First-principles data

* InGaZnO4 quenched into the amorphous state at 3 K ps⁻¹, Ga atom (bonded to 4 O; 3.26 Å from the defect) at interstitial H (charge +1; as a hydroxyl; nearest metals In at 2.3 Å, Zn at 2.4 Å, Zn at 2.4 Å, Ga at 2.7 Å and In at 2.8 Å): LAK on r2SCAN geometries (remark: such values missed their lab check; a learned potential made the glass; includes a lasting rearrangement of the glass) quadrupole coupling C_Q of ⁷¹Ga 20.5 MHz